DFT results

olivine-type LiCdPO4 | PBE0@PBE | theoretical direct gap Eg,dir 5.928 eV